Calculations on VAg$_{4}$Au$_{4}$ (I4/mmm) with r²SCAN yield a modulus of rigidity of 25 GPa and an elastic modulus of 71 GPa.
With a learned potential, at 300 K with vibrations, on a structure that the potential relaxed and DFT didn't, we obtain for Fe2Co7Al2B8 (Immm) a MLIP atomic volume at 300 K with phonon contributions of 8.58 Å³ per atom.